Compound & Symmetry & Functional & Remark & Harmonic mean of the directional hole effective masses [m_e] \\
\hline
monoclinic Ca$_2$AlGaSb$_2$O$_{10}$ & C2 & DFT (LDA) & doubtful & 2.200 \\
tetragonal Ba$_2$HfSe$_4$ & I4/mmm & DFT (r2SCAN) & - & 0.772 \\
cubic NaAgSe & F$\bar{4}$3m & TASK & - & 0.384 \\
orthorhombic Na$_3$Br$_2$Cl & Cmcm & DFT (LDA) & - & 1.235 \\
monoclinic CaLuLiS$_3$ & C2/m & DFT (r2SCAN) & - & 0.631 \\
cubic LiScAuGa & F$\bar{4}$3m & DFT (r2SCAN) & - & 0.350 \\
orthorhombic Li$_3$Ti$_3$Ir$_3$Sn$_2$Si & Imm2 & DFT (PBEsol) & doubtful & 0.842 \\
orthorhombic CsMg$_3$ZnPAs$_2$ & Pmm2 & DFT (r2SCAN) & - & 0.477 \\